formula; symmetry; system; theory; remark; result
baddeleyite (ZrO2); -; N–Ge complex (N_O–Ge_Zr), charge 0, spin 1/2, on the O site with 3 Zr at a mean 2.09 Å, about C1 symmetry, nucleus: O with 3 Zr at 2.05 to 2.17 Å, 2.81 Å from the atom with the most spin; DD-PBE0 on HSE06 geometries; this charge is never the stable one; "isotropic ¹⁷O hyperfine coupling a -10.3 MHz; axial ¹⁷O hyperfine coupling b (A∥ = a + 2b) -5.35 MHz; quadrupole coupling eQVzz/h of ¹⁷O 0.74 MHz; net spin on the atom (in its Voronoi cell) 0.032 electrons"
gaseous Ti(OtBu)3; -; name: tris(tert-butoxo)titanium; G0W0@ωB97X-D3(BJ)//ωB97X-D3(BJ); not checked against measurements; "binding energy of occupied level 1 (counted from the highest, with levels of like energy grouped) 6.9 eV; binding energy of occupied level 2 (counted from the highest, with levels of like energy grouped) 9.5 eV; binding energy of occupied level 3 (counted from the highest, with levels of like energy grouped) 9.9 eV; binding energy of occupied level 4 (counted from the highest, with levels of like energy grouped) 10.2 eV; binding energy of occupied level 5 (counted from the highest, with levels of like energy grouped) 10.4 eV; binding energy of occupied level 6 (counted from the highest, with levels of like energy grouped) 12.4 eV"
zinc-blende ZnSe; -; Sb dopant on a Zn site (Sb_Zn), defects of charge +1, ignoring scattering from mobile carriers; r2SCAN + T-matrix and Boltzmann transport; "this method missed its lab check on dopants that give free carriers; the defect's scattering is probably a little low"; "lattice thermal conductivity at 300 K (1e17 defects/cm³) 18.1 W/(m K); lattice thermal conductivity at 300 K (1e18 defects/cm³) 17.6 W/(m K); lattice thermal conductivity at 300 K (1e19 defects/cm³) 15.1 W/(m K); lattice thermal conductivity at 300 K (1e20 defects/cm³) 9.48 W/(m K); lattice thermal conductivity at 300 K (1e21 defects/cm³) 3.95 W/(m K)"
dissociation of adsorbed SiIOC(CH3)(CHC(CH3)(O)) into adsorbed SiOC(CH3)(CHC(CH3)(O)) and an adsorbed I atom on the Co/Si-terminated (110) surface of CoSi2; -; -; harmonic transition-state theory on r2SCAN+rVV10//rev-vdW-DF2; "the same calculation in rev-vdW-DF2 missed its lab check on barriers; DFT didn't follow the whole path"; "log10 of the forward rate constant in s⁻¹ (200 °C) 8.3; log10 of the forward rate constant in s⁻¹ (300 °C) 9.0; log10 of the forward rate constant in s⁻¹ (400 °C) 9.6; log10 of the backward rate constant in s⁻¹ (300 °C, per site at unit coverages) 7.9"
zinc-blende CdTe; -; F dopant on a Te site (F_Te), charge +1, atom: Cd with 1 F at 2.22 Å and 3 Te at 2.82 to 2.89 Å, 2.2 Å from the defect; PBEsol ΔSCF on r2SCAN geometries; such values missed their lab check, which had only other elements; core-level Cd 3d binding-energy shift (relative to the perfect crystal) 0.24 eV
Ti2AlC; P63/mmc; interstitial Sn; optB86b-vdW on r2SCAN geometries; "not checked against measurements; it pushes an atom of Al off its site"; solution energy (against bulk Sn) 0.25 eV
α-GaN; -; Fe in an interstitial position (Fe_i), defect conc. 1E20/cm3, q = +2, 4 unpaired e⁻, excl. free-carrier scattering; r2SCAN + T-matrix and Boltzmann transport; "this method missed its lab check on dopants that give free carriers; the defect's scattering is probably a little low; leaves out scattering by the defect's spin or reorientation"; "mean phonon-defect scattering rate from the force-constant change alone (1 THz) 0.14 ns⁻¹; mean phonon-defect scattering rate from the force-constant change alone (1.5 THz) 0.88 ns⁻¹; mean phonon-defect scattering rate from the force-constant change alone (2 THz) 3.8 ns⁻¹; mean phonon-defect scattering rate from the force-constant change alone (3 THz) 45 ns⁻¹; mean phonon-defect scattering rate from the force-constant change alone (4 THz) 160 ns⁻¹; mean phonon-defect scattering rate from the force-constant change alone (6 THz) 120 ns⁻¹"
θ-Al2O3; C2/m; Fe on Al's site next to a vacancy of Al, in the lowest form on its migration path; GGA-PBEsol; "a rival form or path lies close; the supercell may bias an open shell's anisotropy; not checked against measurements"; "lowest principal value of the elastic dipole (positive if it expands the crystal) (charge -3, Fermi level at the valence band top) -5.0 eV; middle principal value of the elastic dipole (positive if it expands the crystal) (charge -3, Fermi level at the valence band top) 10.4 eV; highest principal value of the elastic dipole (positive if it expands the crystal) (charge -3, Fermi level at the valence band top) 14.5 eV"
F diffusing inward at the Al-terminated γ-TiAl(110) surface; -; indices of the four-atom cell, the most weakly bound atom of an adsorbed layer of 4.4 F atoms/nm² (3 per cell), with the others left on the surface, from its most stable site on the surface to that up to 2.15 Å deep; BEEF-vdW on rescaled rev-vdW-DF2 geometries; "not checked against measurements; the saddle leads to a state with another adatom moved"; overall barrier (without zero-point energy) 2.61 eV
α-cristobalite SiO2(101) with 4.9 single silanols per nm²; -; reaction O-H* + SiH2Me2 → O-SiHMe2* + H2 (first ligand exchange), 1.63 nm² cell; r2SCAN+rVV10; charges from the smooth valence density; "Bader charge of the reacting O atom at the transition state -1.52 e; Bader charge of the reacting Si atom at the transition state 2.76 e"
the reaction AlH3(N(CH3)3)* → AlH2(N(CH3)3)* + H* on Al/Ni-terminated NiAl(110) precovered with 3.0 (EtCp) per nm²; -; 1.64 nm² cell; r2SCAN+rVV10//rev-vdW-DF2; the same calculation in rev-vdW-DF2 missed its lab check on clean surfaces' barriers; activation barrier from the adsorbed reactant 0.18 eV
amorphous In-Ga-Zn oxide (In:Ga:Zn = 1:1:2); -; "Zn atom (bonded to 4 O; 3.43 Å from the defect) at an O vacancy (charge 0; the missing O was bonded to 2 In and 2 Zn; nearest metals Zn at 1.6 Å, In at 1.9 Å, In at 2.4 Å, Zn at 2.6 Å and Ga at 3.3 Å)"; r²SCAN; "such values missed their lab check; a learned potential made the glass"; "quadrupole coupling C_Q of ⁶⁷Zn -23.9 MHz; field-gradient asymmetry η 0.35"
gaseous NiO2; -; name: nickel dioxide; binary-encounter-Bethe (BEB) theory on G0W0 levels//ωB97X-D3(BJ); "not checked against measurements; a ground state's spin is unsure"; "total electron-impact ionization cross section at 12 eV 0.0402 Å²; total electron-impact ionization cross section at 15 eV 0.613 Å²; total electron-impact ionization cross section at 20 eV 1.87 Å²; total electron-impact ionization cross section at 30 eV 3.67 Å²; total electron-impact ionization cross section at 50 eV 5.54 Å²; total electron-impact ionization cross section at 70 eV 6.28 Å²"
ordered Mg0.5Zn0.5Se; P-4m2, tetragonal; Cr dopant on a Zn site (Cr_Zn), chemically ordered alloy; r2SCAN+rVV10 with HSE06 band edges; this method missed its lab check on levels; "zero phonon line (electron capture at charge +1) 1.86 eV; relaxation energy (electron capture at charge +1) 0.33 eV; mean phonon energy (electron capture at charge +1) 31 meV; lower bound on the Huang Rhys factor (electron capture at charge +1) 10.6; classical barrier to nonradiative capture (electron capture at charge +1) 1.80 eV; emission width at 300 K (electron capture at charge +1) 0.32 eV"
regular Al-O bond near the a-Al2O3/a-SiO2 interface; -; 0.6 Å into the amorphous Al2O3 from interface 1, total charge 0, reaction: among the atoms of Al-O + HF, a step that breaks Al-O, Al-O, Al-F and O-H and forms Al-F, Al-F, O-H and O-H; r²SCAN; "one path at one site in one model; a more direct path may be much lower; not checked against measurements"; "forward barrier 2.62 eV; reverse barrier 2.23 eV"
Ruddlesden-Popper Sr5Ti4O13 with 1 Sr replaced by La and 1 Ti replaced by Sc per 2 formula units; -; lowest-energy configuration found, zero stress, SG P1, ideal RP-cell axes a ≤ b; GGA-PBEsol; not checked against measurements; "lattice constant a 3.898 Å; lattice constant b 3.904 Å; lattice constant c 36.015 Å; volume per formula unit 274.01 Å³; mean bond angle at the anions that join octahedra 169.0 degrees; largest deviation of a cell angle from 90° 0.1 degrees"